* orthorhombic Cs2Sr3Ti4O11F2 [No. 38]: r²SCAN+rVV10 net magnetization 0.0 μ_B/atom
* trigonal NaSr9V6O25 [No. 143]: r²SCAN+U (remark: the magnetic order is undecided) net magnetization 0.0 μ_B/atom
* trigonal BiAs3O9 [No. 164]: r2SCAN net magnetization 0.0 μ_B/atom
* tetragonal Co4PtB3 [No. 140]: r2SCAN net magnetization 0.0 μ_B/atom
* rhombohedral Ba4GeO6 [No. 167]: r2SCAN net magnetization 0.0 μ_B/atom
* rhombohedral Al2SiSe [No. 155]: HSE06 net magnetization 0.0 μ_B/atom
* Th10Pt8Sn5 [Fmm2]: r2SCAN (remark: the magnetic order is undecided) net magnetization 0.0 μ_B/atom
* tetragonal BaRh4Al4 [No. 123]: r2SCAN net magnetization 0.0 μ_B/atom
* orthorhombic Pb2Ac2O7 [No. 74]: r²SCAN+rVV10 net magnetization 0.0 μ_B/atom
* tetragonal GaZr2TaO8 [No. 82]: r2SCAN net magnetization 0.0 μ_B/atom
* orthorhombic NaBaSr2CuSc2O5Te2 [No. 67]: r2SCAN net magnetization 0.0 μ_B/atom
* orthorhombic Na3LiDy4Pd24O32 [No. 44]: r2SCAN (remark: 4f moments left out) net magnetization 0.0 μ_B/atom
* rhombohedral MnFeVSb2(PO4)6 [No. 146]: r²SCAN+U (remark: the magnetic order is undecided) net magnetization 0.1 μ_B/atom
* Y19Hf2N23 [P4/mmm]: r2SCAN net magnetization 0.0 μ_B/atom
* Zr5Hg2Tl2C2N2 [P-3m1]: r2SCAN net magnetization 0.0 μ_B/atom
* monoclinic W2SiO6 [No. 14]: r²SCAN+U net magnetization 0.0 μ_B/atom
* monoclinic RbLiNd2Mo4O16 [No. 15]: r2SCAN (remark: 4f moments left out) net magnetization 0.0 μ_B/atom
* CaSc2S4 [Pnma]: r2SCAN net magnetization 0.0 μ_B/atom
* monoclinic Mg2CdS3 [No. 12]: r2SCAN net magnetization 0.0 μ_B/atom
* monoclinic Li2Nb4O11 [No. 15]: HSE06 net magnetization 0.0 μ_B/atom
* trigonal In3W4Se11 [No. 143]: vdW-DF3-opt2 net magnetization 0.0 μ_B/atom
* hexagonal ScMgV2Al3 [No. 187]: r2SCAN net magnetization 0.0 μ_B/atom
* monoclinic K2HgSe2 [No. 12]: r²SCAN+rVV10 net magnetization 0.0 μ_B/atom
* cubic NaBa23W7TcO48 [No. 216]: r²SCANh net magnetization 0.0 μ_B/atom
* Ba2Cu3Si [P6/mmm]: r2SCAN net magnetization 0.0 μ_B/atom
* hexagonal Ba3BiBO3 [No. 194]: HSE06 net magnetization 0.0 μ_B/atom
* monoclinic ZnRuP2O7 [No. 14]: r²SCAN+rVV10 net magnetization 0.0 μ_B/atom
* hexagonal Ba2Pd9Hg [No. 187]: BEEF-vdW net magnetization 0.0 μ_B/atom
* monoclinic zinc hexathiohypodiphosphate [No. 12]: HSE06 net magnetization 0.0 μ_B/atom
* HfZrNi2 [Pmc21]: r2SCAN net magnetization 0.0 μ_B/atom
* rhombohedral La6YBiO12 [No. 148]: r²SCAN+rVV10 net magnetization 0.0 μ_B/atom
* cubic zinc indium selenide [No. 227]: r²SCAN+rVV10 net magnetization 0.0 μ_B/atom